When Na3Au3Sb2 (R-3m, #166) is calculated with r²SCAN+rVV10, the average volume per atom is 24 Å^3/atom. When Ba2NiIrO6 (P63mc, #186) is calculated with r²SCAN, the net spin moment is 0.0 μ_B/atom. When CsBa2InPa2O9 (Amm2, #38) is calculated with HSE06, the calculated bandgap energy is 4.8 eV. We ran r²SCAN+rVV10 on CuAlGeSe4 (I-4, #82) and found that its heat of formation is -0.6 eV per atom.